Calculated properties

Formula, Symmetry, System, Method, Result
AuGaTe₂, #72, -, r²SCAN, shear modulus 12 GPa; Young's modulus 30 GPa
NaBiO₂, #15, "temperature: 300, grain: 20", Boltzmann equation in PBEsol, "mean lattice thermal conductivity at 300 K by the Boltzmann equation in PBEsol 2.12 W/(m K); lattice thermal conductivity in its worst direction at 300 K by the Boltzmann equation in PBEsol 1.43 W/(m K); ratio of the best direction's lattice thermal conductivity to the worst's at 300 K by the Boltzmann equation in PBEsol 2.04; mean width of the phonons, as a share of their frequency, at 300 K by the Boltzmann equation in PBEsol 6.78 %; share of the lattice thermal conductivity that is tunnelling between modes at 300 K by the Boltzmann equation in PBEsol 13.84 %; mean lattice thermal conductivity in grains of 20 nm at 300 K by the Boltzmann equation in PBEsol 1.32 W/(m K)"